Calculations on In7PAs4Sb2 in R3m with DFT-PBEsol yield a shear modulus (Hill average) of 23.37 GPa, a Young's modulus (Hill average) of 60.97 GPa, an elastic constant C11 of 86.56 GPa, an elastic constant C12 of 37.64 GPa, an elastic constant C13 of 30.75 GPa and an elastic constant C33 of 96.24 GPa.